When AlB (Cmcm) is calculated with DFT (r2SCAN), the atomic volume is 9.9 Å3/atom.
When tetragonal Sc2O2Te (I4/mmm) is calculated with G₀W₀@r²SCAN (with r²SCAN's spin-orbit coupling added), the computed minimum direct band gap (G0W0+SOC) is 2.90 eV and the smallest vertical gap minus band gap by single-shot GW including spin-orbit effects is 1.85 eV.